DFT results

δ-SrSiO₃, Si vacancy (V_{Si}), site 2i at 0.38 0.66 0.71 by r2SCAN with HSE06 band edges (remark: further charges may be stable) => (1-/2-) defect level above the top of the valence band 3.02 eV, (1-/2-) defect level below the bottom of the conduction band 3.17 eV, (2-/4-) defect level above the top of the valence band 4.29 eV, (2-/4-) defect level below the bottom of the conduction band 1.90 eV
w-AlN, substitutional S on the N site complexed with a N vacancy (S_{N}–V_{N}) by HSE (remark: S_N–v_N(+4) may not be converged) => net spin magnetic moment ms at defect charge +4 0 Bohr magnetons
IrPS (P213), interstitial H by DD-RSH-CAM => (1+/1-) defect level above the top of the valence band 1.73 eV, (1+/1-) defect level below the bottom of the conduction band 0.79 eV
YPt₅Al₂ (I4/mmm), neutral Al vacancy (V_{Al}), Al-rich by r²SCAN => defect formation energy 2.39 eV
CaAl2SiO6 (Cc), Mg on Al's site, site 4a at 0.01 0.41 0.52 by r2SCAN with HSE06 band edges => zero-phonon energy for electron capture at a centre of charge 0 5.39 eV, lattice relaxation energy for electron capture by the 0 charge state 1.04 eV, mean phonon energy ħω for electron capture at q = 0 68 meV, HR factor S, lower limit (e⁻ capture, charge state 0) 15.2, classical NMP barrier (e⁻ capture, initial charge state 0) 4.54 eV, Eem (radiative e⁻ capture, initial charge 0) 4.35 eV
SnGeS3 (P21/c), interstitial S, in the growth that favours it most by r2SCAN+rVV10 with HSE06 band edges => E_form at the VBM (q = +2) 0.78 eV, E_form at the VBM (q = +1) 1.27 eV, E_form at the VBM (q = 0) 1.42 eV, E_form at the VBM (q = -2) 3.12 eV
baddeleyite-type HfO₂, substitutional W on the Hf site complexed with a Hf vacancy (W_{Hf}–V_{Hf}) by PBE0 (remark: W_Hf–v_Hf can rearrange into a lower defect) => (2-/3-) defect level above the top of the valence band 4.32 eV
Hf₃Ge (P4₂/n), neutral Hf vacancy (V_{Hf}), site 8g at 0.11 0.22 0.03, Hf-rich by r²SCAN => defect formation energy (no ionic relaxation) 3.09 eV
Sr₆Sc₂Al₄O₁₅ (C2), Al vacancy (V_{Al}), site 4c at 0.19 0.04 0.76 by r2SCAN with HSE06 band edges (remark: further charges may be stable) => photoluminescence linewidth at room temperature for recombination of a conduction-band electron with the defect in charge state -2 0.78 eV
Ca2FeSbO6 (P21/c), (001) surface, ending in Ca2O2 over 2 O, from the bulk band edges by r2SCAN+U => conduction band minimum below the vacuum level 1.88 eV
CHKN2 (P212121), (010) surface, ending in H over H and CN2 by r2SCAN+rVV10 => γ_surf 0.28 J/m^2
AgRuO₃ (R3̄), (0001) surface, Ag-terminated, with 3 O beneath by r²SCAN => γ_surf 0.43 J/m^2
BaAu2Al (Pnma), (001) surface, ending in Au over Al by r²SCAN => out-of-plane displacement of outer gold atoms (positive away from the slab centre) -0.11 angstrom
BaNi₉P₅ (P6₃/mmc), (101̄0) surface, terminated by 2 P, with 2 Ni beneath by r²SCAN => WF 3.68 eV
Ba2PdZn (R3m) by r2SCAN+rVV10 => single-layer strain on separation from the parent crystal 0.0 %, bulk interlayer spacing 8.36 angstrom, min. interlayer contact length 4.88 angstrom
LuCr₀.₇₅V₀.₂₅O₃ (Pnma), configurationally random alloy by r2SCAN+U => mean abs. μ_spin in Cr spheres 2.38 Bohr magnetons, mean abs. μ_spin in V spheres 1.47 Bohr magnetons
La6P2Se3S (C2/m), (100) surface, ending in La2PSe over La2SeS by r2SCAN+rVV10 => WF 2.62 eV
BaY2Si2O7F2 (P-1), O on F's site, site 2i at 0.35 0.48 0.07, in the growth that favours it most by r2SCAN with HSE06 band edges (remark: further charges may be stable) => E_form at the VBM (q = 0) 1.84 eV, E_form at the VBM (q = -1) 3.77 eV
CdSiAsP (Cc), Si vacancy (V_{Si}), in the growth that favours it most by r2SCAN with HSE06 band edges => formation energy for EF in the middle of the band gap 2.30 eV
rutile GeO2 (P42/mnm), F on O's site next to a vacancy of Ge by HSE (remark: F_O–v_Ge(+1) can rearrange into a lower defect; the host may rearrange around F_O–v_Ge(+1); F_O–v_Ge can rearrange into a lower defect) => net spin magnetic moment ms at defect charge +1 0 Bohr magnetons
Fe2VAl (Fm-3m), (110) surface, ending in Fe2VAl over Fe2VAl, from the bulk band edges by HSE => conduction band minimum below the vacuum level 4.19 eV
BaSc2Si3O10 (P21/m), N on O's site, site 4f at 0.46 0.14 0.17 by r2SCAN with HSE06 band edges (remark: further charges may be stable) => number of unpaired electrons in the 0 charge state 1, number of unpaired electrons in the -1 charge state 0.00
Sc₆Mg₃O (R3̄m), (101̄1) surface, O-terminated, with ScMg₂ beneath by r²SCAN => WF 3.48 eV
Cu₂CdGeTe₂Se₂ (C2), substitutional N on the Te site (N_{Te}) by r2SCAN+rVV10 with HSE06 band edges => acceptor ionization energy (0/1-) 0.04 eV, (0/1-) defect level below the bottom of the conduction band 0.75 eV
Ba₂BN₂F (Pnma), substitutional Nd on the Ba site (Nd_{Ba}), site 4c at 0.03 0.25 0.17, in the growth that favours it most by r2SCAN with HSE06 band edges => E_form at the VBM (q = +1) -2.27 eV
CH₁₀AlFN₂O₆P₂ (Cmcm), F vacancy (V_{F}) by r2SCAN+rVV10 with HSE06 band edges (remark: further charges may be stable) => number of unpaired electrons in the +1 charge state 0.00, number of unpaired electrons in the 0 charge state 1, number of unpaired electrons in the -1 charge state 0.00
strontium hexaaluminate (SrAl₁₂O₁₉), (101̄3) surface, terminated by Al (out of 3 Al), with a half-occupied layer of O and Al₃O₄ beneath, from the bulk band edges by HSE => ionization potential (IP) 7.24 eV
PdTiO4 (I41md), Ni on Ti's site by r2SCAN with HSE06 band edges (remark: further charges may be stable) => acceptor ionization energy (0/1-) 1.26 eV, (0/1-) defect level below the bottom of the conduction band 0.90 eV, (1-/2-) defect level above the top of the valence band 1.42 eV, (1-/2-) defect level below the bottom of the conduction band 0.74 eV
fluoroperovskite CsCaF₃, Cs vacancy (V_{Cs}) by r2SCAN with HSE06 band edges (remark: further charges may be stable) => zero-phonon energy for electron capture at a centre of charge 0 7.29 eV, lattice relaxation energy for electron capture by the 0 charge state 2.91 eV, mean phonon energy ħω for electron capture at q = 0 44 meV, HR factor S, lower limit (e⁻ capture, charge state 0) 65.9, classical NMP barrier (e⁻ capture, initial charge state 0) 1.64 eV, Eem (radiative e⁻ capture, initial charge 0) 4.38 eV
zircon (ZrSiO₄), substitutional Al on the Si site complexed with an O vacancy (Al_{Si}–V_{O}) by HSE (remark: shallow levels aren't counted) => highest stable charge state 2 e, lowest stable net charge -2 e
8H-ZnS (P63mc), S on Zn's site, site 2b at 1/3 2/3 0.75 by r2SCAN with HSE06 band edges => (1-/2-) defect level above the top of the valence band 2.15 eV, (1-/2-) defect level below the bottom of the conduction band 1.24 eV
AgGaTeS (I2₁2₁2₁), (110) surface, S-terminated, with AgGa beneath, from the bulk band edges by r2SCAN+rVV10 => conduction band minimum below the vacuum level 4.61 eV